{"formula": "c-In₂O₃", "case": "Mo dopant on an In site paired with a C dopant on an O site (Mo(In)–C(O)), charge +1, C1 symmetry", "xc": "PBEsol at r²SCAN's lattice", "d(C–Mo) at the defect [Å]": 1.798}